Calculated properties

1. SrPb2Br5Cl [Cm]: DFT-r2SCAN (remark: without LO-TO splitting) highest zone-center phonon 185 cm⁻¹
2. boron monosulfide [Fm-3m, No. 225]: mBEEF density of states within about 0.2 eV of the Fermi level 0.262 states/eV per atom, mean Fermi velocity 13.53 10⁵ m/s
3. niobium diarsenide [P6422, No. 181]: DFT-r2SCAN lowest optical phonon at the zone centre (negative if imaginary) 84.57 cm⁻¹
4. Al2GeO5 [Cmcm]: DFT-r2SCAN lowest optical phonon at the zone centre (negative if imaginary) 162.3 cm⁻¹, mean lattice thermal conductivity at 300 K 9.937 W/(m K), mean lattice thermal conductivity at 300 K with a single isotope of each element 9.991 W/(m K)
5. InGa3As3Sb [P3m1, No. 156]: DFT-r2SCAN lattice constant a 4.158 Å, lattice constant c 13.74 Å, density 5.410 g/cm³, mean distance to the nearest neighbour 2.510 Å
6. titanium monoaluminide [Fd-3m, No. 227]: SevenNet-0 (machine-learned potential) volume 17.1 Å³ per atom
7. NbNi [P4/nmm, No. 129]: DFT-HSE06 lowest optical phonon at the zone centre (negative if imaginary) 168.4 cm⁻¹
8. Ti4AsSiN2 [P-6m2, No. 187]: PBEsol+DMFT largest lasting moment of a d shell in the paramagnet 0.100 μB, largest instantaneous moment of a d shell 1.556 μB, mass enhancement of the quasiparticles 1.167